At the DD-r2SCANH level, SrO2 (Immm) (-2% uniaxial strain along [100]) shows a computed band gap of 5.9 eV. According to HSE12, Cd2 K1 P2 Rb1 (P-3m1, #164) has a computed minimum direct band gap of 1.264 eV.